DFT results

compound  symmetry  theory  remark  mixing energy relative to CdS and HgS in the R3m structure [meV per atom]
CdHg₁₁S₁₂  #6  GGA-PBEsol  -  0.826
Cd3HgS4  Pm  WC  doubtful: it includes the strain energy of another functional's geometry  1.215
Cd₅Hg₇S₁₂  #6  HSE  doubtful: it includes the strain energy of another functional's geometry  0.809